La2FeGa2Ge4 in I4/mmm by r²SCAN -> volume dependence of the magnetic moment, ∂ln m/∂ln V 0.76, B 76.4 GPa
Ba2CaZn2 in P4/mbm, #127 by r²SCAN -> volume dependence of the magnetic moment, ∂ln m/∂ln V 2.47, B 18.9 GPa
MoO6V2 in P42/mnm, #136 by r2SCAN+U -> volume dependence of the magnetic moment, ∂ln m/∂ln V 0.73, B 252 GPa
Al16Mn3Sc4 in P4/mmm, #123 by r²SCAN -> volume dependence of the magnetic moment, ∂ln m/∂ln V 1.57, B 88.5 GPa
GaLa2Y in Cmcm, #63 by r²SCAN -> volume dependence of the magnetic moment, ∂ln m/∂ln V 1.29, B 32.5 GPa
Au3MnZn in P21/m, #11 by r²SCAN -> volume dependence of the magnetic moment, ∂ln m/∂ln V 0.32, B 129 GPa
dititanium nitride in P-3m1, #164 by r²SCAN -> volume dependence of the magnetic moment, ∂ln m/∂ln V -0.13, B 184 GPa
VCoNiPt in Pmmm by r²SCAN -> volume dependence of the magnetic moment, ∂ln m/∂ln V 2.29, B 207 GPa